Calculated properties

Formula, Space group, Functional, Result
C₁₅H₁₂BrNO, P2₁, r2SCAN+rVV10, splitting of the top two valence bands 0.00 eV
HfCoZn₁₁, C2/m, r2SCAN meta-GGA, magnetic moment 0.09 μB per atom
PtBi₂S, R-3m, r2SCAN meta-GGA, D(EF) 0.41 per eV per atom
Ti2NbSe6, C2/m, r2SCAN+rVV10, formation enthalpy -1.18 eV/atom